{"formula": "(11-20) ordered Zr2CTe0.5Se0.5 surface", "sg": "P-6m2", "case": "6.9 Å thick", "xc": "r²SCAN", "work function [eV]": 3.71}
{"formula": "Cu9AlIn2", "sg": "Immm", "xc": "PBEsol", "mean distance from In to its 8 nearest neighbours [Å]": 2.631}
{"formula": "Ru3Ge7", "sg": "Im-3m", "case": "V_Ge^0 center (4-fold site), 40-atom cell, Ge-rich growth conditions", "xc": "PET-MAD-S 1.6 (machine-learned potential)", "defect formation energy [eV]": 1.62}
{"formula": "(010) germanium oxide surface", "sg": "Cc", "case": "4.5 Å thick", "xc": "HSE06", "calculated band gap [eV]": 5.48, "measured": "bulk GeO2 (rutile, P42/mnm): optical gap = 5.35 eV (direct-allowed transition)"}
{"formula": "PdNi2", "sg": "Immm", "case": "Pt substituting for Ni, 10% Pt", "xc": "PBEsol", "lattice constant a [Å]": 2.620, "lattice constant b [Å]": 3.574, "lattice constant c [Å]": 7.842, "mean distance from the doped site to its 12 nearest neighbours [Å]": 2.614, "change in volume per atom [%]": 2.841}
{"formula": "Mg5Ni", "sg": "P-62m", "xc": "PBEsol", "density of states within about 0.4 eV of the Fermi level [states/eV per atom]": 0.437}
{"formula": "Ta4W4Mo3", "sg": "C2/m", "case": "(100) surface, 14.3 Å film", "xc": "LDA", "work function [eV]": 3.60}
{"formula": "La2Ni2Zn", "sg": "Immm", "xc": "HSE06", "density of states within about 0.2 eV of the Fermi level [states/eV per atom]": 0.537}
{"formula": "Mg2ZnS3", "sg": "Cc", "case": "Cd_Zn center, 1 out of 6", "xc": "HSE06", "lattice constant a [Å]": 6.868, "lattice constant b [Å]": 11.90, "lattice constant c [Å]": 6.868, "mean distance from the doped site to its 4 nearest neighbours [Å]": 2.527, "change in volume per atom [%]": 1.344}
{"formula": "Ru5CoAl6", "sg": "P4/mmm", "case": "V_Ru^0 center (site 3 of 3), 24-atom supercell", "xc": "PBEsol", "density of states within about 0.4 eV of the Fermi level [states/eV per atom]": 0.669}
{"formula": "MnFe2Ge", "sg": "F-43m", "case": "(110) surface, 7.9 Å film", "xc": "r²SCAN", "remark": "doubtful", "surface energy [J/m²]": 1.55}
{"formula": "In3GeO6", "sg": "Cmc2_1", "case": "Ge_In^0 center (5-fold site), 40-atom supercell", "xc": "PBEsol", "density of states within about 0.4 eV of the Fermi level [states/eV per atom]": 0.086}